Calculated properties

formula & symmetry & system & method & remark & result \\
\hline
niobium arsenide & I41md & substrate-free layer, 0.69 nm thick, parallel to the (100) plane, 4 atomic layers thick, top surface covered by an ordered nitrogen overlayer at 2.4 atoms nm⁻², T = 300 K, current ∥ [001] & DFT-r2SCAN & not checked against measurements; magnetic here, unlike the bulk, perhaps spuriously; functionals differ widely on its moments & ballistic conductance per width (Fermi level shifted by -0.2 eV) 1.11 G₀/nm; ballistic conductance per width (Fermi level shifted by -0.1 eV) 0.925 G₀/nm; ballistic conductance per width (Fermi level shifted by +0.1 eV) 0.715 G₀/nm; ballistic conductance per width (Fermi level shifted by +0.2 eV) 1.13 G₀/nm \\
PdSi & Pnma & free-standing 1.68 nm thick (100) film, 24 atomic layers, both faces Si-terminated and cut 0.97 Å above the next Pd layer, 300 K, current along [001] & PBEsol + non-self-consistent spin-orbit coupling on rescaled r²SCAN geometries & not checked against measurements & ballistic conductance per width (Fermi level shifted by -0.2 eV) 6.79 G₀/nm; ballistic conductance per width (Fermi level shifted by -0.1 eV) 7.89 G₀/nm; ballistic conductance per width (Fermi level shifted by +0.1 eV) 6.64 G₀/nm; ballistic conductance per width (Fermi level shifted by +0.2 eV) 6.10 G₀/nm \\
hafnium nitride & Fm-3m & substrate-free layer, 1.35 nm thick, parallel to the (100) plane, 6-monolayer film, J ∥ [011], 300 K & PBEsol on rescaled r²SCAN geometries & not checked against measurements & ballistic conductance per width (Fermi level shifted by -0.2 eV) 16.5 G₀/nm; ballistic conductance per width (Fermi level shifted by -0.1 eV) 16.2 G₀/nm; ballistic conductance per width (Fermi level shifted by +0.1 eV) 16.4 G₀/nm; ballistic conductance per width (Fermi level shifted by +0.2 eV) 16.6 G₀/nm \\
osmium monosilicide & Pm-3m & substrate-free layer, 0.62 nm thick, parallel to the (110) plane, 3-monolayer film, J ∥ [001], 300 K & DFT-r2SCAN & not checked against measurements & ballistic conductance per width 7.78 G₀/nm; ballistic conductance per cross-sectional area 0.967 ×10¹⁵ S/m²; ratio to the bulk's ballistic conductance per area 2.23; ratio to the bulk's conductivity (at the same constant relaxation time) 1.11 \\
Os2Al3 & I4/mmm & substrate-free layer, 1.88 nm thick, parallel to the (101) plane, [010] transport at 300 K, 31-atomic-layer slab with two Al-terminated surfaces, each cleaved 0.59 Å above the underlying Al layer & PBEsol on rescaled r²SCAN geometries & not checked against measurements; functionals differ widely on its moments & ballistic conductance per width 14.4 G₀/nm; ballistic conductance per cross-sectional area 0.594 ×10¹⁵ S/m²; ratio to the bulk's ballistic conductance per area 1.06; ratio to the bulk's conductivity (at the same constant relaxation time) 0.762 \\
titanium aluminide & P4/mmm & substrate-free layer, 1.27 nm thick, parallel to the (110) plane, hkl of the four-atom cell, 9 atomic planes, Al/Al terminations, at 300 K, transport direction [001] & PBEsol on rescaled r²SCAN geometries & not checked against measurements; a lower magnetic state may have been missed & ballistic conductance per width 8.68 G₀/nm; ballistic conductance per cross-sectional area 0.535 ×10¹⁵ S/m²; ratio to the bulk's ballistic conductance per area 0.721; ratio to the bulk's conductivity (at the same constant relaxation time) 0.582 \\
ScAl & Pm-3m & substrate-free layer, 0.84 nm thick, parallel to the (100) plane, 5 atomic layers thick, Al-terminated top and bottom, current in the [011] direction at 300 K & DFT-r2SCAN & not checked against measurements & ballistic conductance per width (Fermi level shifted by -0.2 eV) 6.02 G₀/nm; ballistic conductance per width (Fermi level shifted by -0.1 eV) 5.90 G₀/nm; ballistic conductance per width (Fermi level shifted by +0.1 eV) 4.85 G₀/nm; ballistic conductance per width (Fermi level shifted by +0.2 eV) 4.06 G₀/nm \\
copper dialuminide & I4/mcm & substrate-free layer, 1.12 nm thick, parallel to the (101) plane, 18 atomic layers thick, terminated on each side by Al 0.34 Å above the next Cu plane before relaxation, ordered top-side F adsorption at 4.3×10¹⁴ atoms/cm², [1-1-1] transport at 300 K & DFT-r2SCAN & not checked against measurements & ballistic conductance per width (Fermi level shifted by -0.2 eV) 7.73 G₀/nm; ballistic conductance per width (Fermi level shifted by -0.1 eV) 7.05 G₀/nm; ballistic conductance per width (Fermi level shifted by +0.1 eV) 6.56 G₀/nm; ballistic conductance per width (Fermi level shifted by +0.2 eV) 6.23 G₀/nm \\
cobalt monosilicide & P213 & substrate-free layer, 0.62 nm thick, parallel to the (110) plane, Si-terminated 12-layer film, both faces cut 0.58 Å above the next Co/Si layer, one-sided ordered F adsorption of 3.7 atoms/nm² on top, at 300 K, conduction along [1-10] & RPBE on rescaled r²SCAN geometries & not checked against measurements; functionals differ widely on its moments & ballistic conductance per width (Fermi level shifted by -0.2 eV) 2.03 G₀/nm; ballistic conductance per width (Fermi level shifted by -0.1 eV) 2.14 G₀/nm; ballistic conductance per width (Fermi level shifted by +0.1 eV) 1.91 G₀/nm; ballistic conductance per width (Fermi level shifted by +0.2 eV) 2.41 G₀/nm \\
Cu2Al3 & P-3m1 & substrate-free layer, 0.41 nm thick, parallel to the (11-20) plane, 2-monolayer film, J ∥ [0001], 300 K & PBEsol on rescaled r²SCAN geometries & not checked against measurements & ballistic conductance per width (Fermi level shifted by -0.2 eV) 3.60 G₀/nm; ballistic conductance per width (Fermi level shifted by -0.1 eV) 3.68 G₀/nm; ballistic conductance per width (Fermi level shifted by +0.1 eV) 3.97 G₀/nm; ballistic conductance per width (Fermi level shifted by +0.2 eV) 3.75 G₀/nm \\
ZrN & Fm-3m & free-standing 2.29 nm thick (100) film, 10 atomic layers, 300 K, current along [001] & PBEsol + non-self-consistent spin-orbit coupling on rescaled r²SCAN geometries & not checked against measurements & ballistic conductance per width (Fermi level shifted by -0.2 eV) 26.7 G₀/nm; ballistic conductance per width (Fermi level shifted by -0.1 eV) 27.4 G₀/nm; ballistic conductance per width (Fermi level shifted by +0.1 eV) 29.1 G₀/nm; ballistic conductance per width (Fermi level shifted by +0.2 eV) 29.4 G₀/nm \\
nickel & Fm-3m & substrate-free layer, 1.21 nm thick, parallel to the (100) plane, 7-monolayer film, J ∥ [001], 300 K & r²SCAN on rescaled PBEsol geometries & not checked against measurements & ballistic conductance per width (Fermi level shifted by -0.2 eV) 21.9 G₀/nm; ballistic conductance per width (Fermi level shifted by -0.1 eV) 23.2 G₀/nm; ballistic conductance per width (Fermi level shifted by +0.1 eV) 25.6 G₀/nm; ballistic conductance per width (Fermi level shifted by +0.2 eV) 23.2 G₀/nm \\